[PBEsol] ZrSnO4 (space group P-4m2): computed band gap = 1.82 eV
[MACE-MPA-0 (machine-learned potential)] monoclinic FePtNi2 (space group No. 12): lowest optical phonon at the zone centre (negative if imaginary) = 108.3 cm⁻¹